Calculations on Ga4AlP4As [Imm2] with PET-OMat-S (machine-learned potential) yield a ΔEf of -0.44 eV atom⁻¹. With PET-OMat-S (machine-learned potential), we obtain for IPSr2 [P-3m1, trigonal] a ΔEf of -1.43 eV atom⁻¹. Calculations on K2O6TeTi [Fm-3m, cubic] with LDA (remark: doubtful: it includes the strain energy of another functional's geometry) yield a ΔEf of -2.22 eV atom⁻¹. With r2SCAN, we obtain for CdCu2PbS2Se2 [Fmm2, orthorhombic] a ΔEf of -0.41 eV atom⁻¹. With r2SCAN, we obtain for BaRb2Sn2Te4 [C2/m, monoclinic] a ΔEf of -1.05 eV atom⁻¹. Calculations on As5SbSr2 [Cm, monoclinic] with PBEsol yield a ΔEf of -0.53 eV atom⁻¹. Calculations on BaIrGe2 [R-3m] with PBEsol yield a ΔEf of -0.56 eV atom⁻¹. Calculations on Mo3Ta2 [Fmmm, orthorhombic] with PBEsol yield a ΔEf of -0.06 eV atom⁻¹.